Computed values

Compound & Space group & Case & Functional & Remark & Result & measured \\
\hline
Ga₄Al₃As₇ & R3m & - & r2SCAN & - & mean atomic volume 22.8 Å3/atom & - \\
ordered Si₀.₅Ge₀.₁₂₅Sn₀.₃₇₅ & R3m & - & PET-OMAD-S (machine-learned potential) & - & lowest Γ-point phonon frequency excluding acoustic modes (imaginary reported as negative) 26.04 1/cm & - \\
ZnMg3S3Se & R3m & - & PBEsol & - & lowest Γ-point phonon frequency excluding acoustic modes (imaginary reported as negative) 39.37 1/cm; ⟨ε∞⟩ 4.787; mean long-wavelength refractive index 2.188; optical birefringence (extraordinary minus ordinary) -0.034 & - \\
Li₂BeSi & F-43m & - & PBEsol & doubtful & static dielectric constant ε0 23.4 & - \\
ZnAlSbTe & R3m & -2% uniaxial strain along [1-100] & PBEsol & - & mean atomic volume 28.3 Å3/atom & - \\
TaRh & P2/m & - & PBEsol & - & mass per unit volume 15.28 g/cm3; mean nearest-neighbor separation 2.730 Å; cell length a 4.817 Å; b-axis lattice constant 2.822 Å; unit-cell edge length c 7.047 Å; conventional unit cell angle β 105.0 degrees & - \\
CaAl2SiSn & P3m1 & - & r2SCAN & - & N(E) within ~0.2 eV of EF 0.154 states/eV per atom; free-carrier plasma energy averaged over all directions 2.263 eV; ωp (basal plane) 2.619 eV; Drude plasma energy ħω_p along the c axis 1.280 eV; direction-averaged ρλ 55.32 10⁻¹⁶ Ω m²; in-plane ρλ product 42.80 10⁻¹⁶ Ω m² & - \\
ordered Mg₀.₄Hg₀.₂Zn₀.₄Te & R3m & +6.75% shear strain between [0001] and [11-20] & HSE06 & - & lowest Γ-point phonon frequency excluding acoustic modes (imaginary reported as negative) 17.50 1/cm & - \\
Pb₃Zn₂S₅ & R3m & - & r²SCAN+rVV10 & without LO-TO splitting & highest optical phonon frequency at Γ 359 1/cm & - \\
Hf₂Ga & I4/mmm & on the lattice of Ti2Ga & HSE06 & - & calculated energy gap 0.00 eV & unstrained Hf2Ga (C16 (Al2Cu type), I4/mcm): band gap 0 eV (a metal, no gap) \\
Ga₂NSb & Pmc2₁ & at 2 GPa & HSE06 & - & N(E) within ~0.2 eV of EF 0.124 states/eV per atom & - \\
MgNbNi₂ & P4/mmm & - & HSE06 & - & calculated energy gap 0.00 eV & - \\
Nb₃Co₂Mg₃ & P-62m & - & PBEsol & - & N(E) within ~0.2 eV of EF 0.726 states/eV per atom; VRH shear modulus G 44.82 GPa; Hill-averaged Young's modulus 120.6 GPa; C11 195.4 GPa; C12 94.42 GPa; C13 94.64 GPa & - \\
T-yttrium niobate & - & - & MACE-MPA-0 (machine-learned potential) & - & E_f -3.27 eV atom⁻¹ & - \\
B₂PAs & I-42d & -4.5% uniaxial strain along [110] & PBEsol+D3 & - & E_strain 30.69 meV per atom; uniaxial stress (+ tensile, − compressive) -17.87 GPa & - \\
L12 FePd₃ & - & +4.5% biaxial strain in the (110) plane, other dimensions held & SevenNet-l3i5 (machine-learned potential) & without LO-TO splitting & highest optical phonon frequency at Γ 213 1/cm & - \\
Rb₂NaCaF₆ & Fm-3m & at 6 GPa & HSE12s & - & N(E) within ~0.2 eV of EF 1.401 states/eV per atom & - \\
Ca₂Al₂In & Immm & on the lattice of Ca2Zn2In & rVV10 & - & N(E) within ~0.2 eV of EF 0.655 states/eV per atom & - \\
ordered ZnSn₀.₅Si₀.₅As₂ & I-42m & +0.8% biaxial strain in the (001) plane & HSE06 & - & mean atomic volume 23.6 Å3/atom & - \\
LiYTe₂ & P4/mmm & - & WC & - & calculated energy gap 0.00 eV & - \\
Ag3NbS4 & P-43m & - & PBEsol & - & bulk elastic modulus 30 GPa & - \\
BaAu₂SnS₂Se₂ & C2 & - & PBEsol & - & Au-site bond length averaged over the 5 nearest neighbours 2.773 Å & - \\
Hf₂Ti₂As & P-3m1 & - & r2SCAN & - & lowest Γ-point phonon frequency excluding acoustic modes (imaginary reported as negative) 78.28 1/cm & - \\
tricalcium silicate (Ca₃SiO₅) & P-43m & - & PBEsol & - & bulk elastic modulus 109 GPa & - \\